First-principles data

Q: What does PBEsol give for TaIr2Cu (I4/mmm) (+1.6% biaxial strain in the (001) plane)?
A: The theoretical band gap is 0.00 eV.

Task: estimate the BEEF-vdW result for TaRu₃Al₂ (Cmmm, orthorhombic).
Answer: energy of formation -0.70 eV/atom

Task: estimate the PBEsol result for Ba₃MgO₄ (P6₃/mmc, hexagonal) (remark: doubtful: the cell is unstable against strain in DFT).
Answer: elastic constant C11 50.08 GPa, elastic constant C12 147.3 GPa, elastic constant C13 39.35 GPa, elastic constant C33 186.7 GPa and elastic constant C44 25.63 GPa

Task: estimate the PET-OMat-S+D3(BJ) (machine-learned potential) result for CuIn₂SbSe₂ (I-4m2, tetragonal).
Answer: bulk modulus 51 GPa

Q: What does PET-MAD-S 1.6 (machine-learned potential) give for BaCdF₄ (Cmc2₁, orthorhombic)?
A: The shear modulus (Hill average) is 16.86 GPa, the Young's modulus (Hill average) is 44.53 GPa, the Poisson's ratio (Hill average) is 0.320, the longitudinal speed of sound in a polycrystal is 3.464 km/s, the transverse speed of sound in a polycrystal is 1.782 km/s and the elastic Debye temperature is 231.2 K.

Q: What does PBEsol give for SrZrF₆ (Fm-3m, cubic) (remark: doubtful)?
A: The hole mass (harmonic mean over directions) is 5.886 m_e.

Q: What does r2SCAN give for Zr₂N₂O (I4/mmm, tetragonal) ((001)-plane biaxial strain: -0.8%)?
A: The strain normal to the (001) plane is 0.724 %.

Task: estimate the r2SCAN result for MgGa2Se3Te (P1) (+0.75% uniaxial strain along [010]).
Answer: static permittivity 9.2